Calculated properties

Crystal & Space group & Case & Method & Remark & Electron affinity (EA) [eV] \\
\hline
CaZnSbH & R-3m & (11-20) surface, 8.6 Å film & DFT (PBEsol) & - & 3.23 \\
CaO$_3$ & - & film with its surfaces parallel to the (010) planes, ca. 9 Å thick, outermost oxygen exchanged for sulfur & DFT (r2SCAN) & - & 3.86 \\
In$_2$PBi & I-42d & (1 1 0) facet, slab thickness = 8.9 Å & r²SCAN+SOC & - & 3.87 \\
HgZn$_2$SSe$_2$ & I-4m2 & (1 0 0) facet, slab thickness = 6.0 Å & AM05 & - & 3.76 \\
BaPb$_4$Se$_5$ & Immm & (0 1 0) facet, slab thickness = 12.4 Å & DFT (PBEsol) & - & 3.22 \\
Rb$_2$ReI$_6$ & Fm-3m & (1 1 1) facet, slab thickness = 13.0 Å & DFT (LDA) & not the ground state & 4.85 \\
NaHgSe & C2/m & (0 1 0) facet, slab thickness = 8.0 Å & DFT (LDA) & - & 3.50 \\
Ga$_3$NP$_2$ & I-4m2 & (1 0 0) facet, slab thickness = 5.5 Å & HSEsol & - & 4.55 \\